Simulation summary

Q: What does r2SCAN give for an O atom (bonded to 1 In, 1 Ga and 2 Zn at 1.88 to 2.29 Å) in amorphous In-Ga-Zn-O (In:Ga:Zn = 1:4:1) (defect-free, quenched sample 3) (remark: such values missed their lab check; a learned potential made the glass)?
A: The ¹⁷O quadrupolar coupling constant C_Q is 2.63 MHz and the asymmetry parameter of the nuclear quadrupole interaction is 0.88.

Q: What does r2SCAN+rVV10 give for XeF2 on clean MgO(100) (coverage 0.71 per nm², intact) (remark: at best metastable, as a reacted form is lower in r2SCAN+rVV10)?
A: The total Bader charge summed over the adsorbate atoms, net of nuclear charge is -0.09 e and the ΔE_vac on adsorption is -0.06 eV.